Sc2PdSi2, (100) film, about 13 Å thick (on the ordered crystal's own axes), with Lu for the outermost Sc
functional: MS1
work function: 3.4 eV

Sn$_{2}$Ta (I4/mcm), (101) face, 10.8 Å thick
functional: r2SCAN+SOC
work function: 4.4 eV

Ag$_{8}$Al$_{3}$ (C2/m), (100) face, 8.8 Å thick
functional: r2SCAN
work function: 4.2 eV

Ta$_{6}$TiW$_{5}$ (Immm), (001) face, 6.8 Å thick
functional: HSE06
work function: 5.0 eV

Zr4PtZn (C2/m), (100) surface, 5.4 Å film
functional: PBEsol
work function: 3.8 eV

Cu$_{2}$NiPd (R$\bar{3}$m), (11$\bar{2}$0) face, 7.8 Å thick
functional: LDA
work function: 5.0 eV

CoCuPt (P4mm), (110) face, 5.7 Å thick
functional: PBEsol
work function: 5.2 eV

AlP$_{3}$, (10-11) film, ~10 Å thick, outermost Al replaced by Ge
functional: HSE06
remark: doubtful: this k-mesh is coarse for a metal
work function: 4.5 eV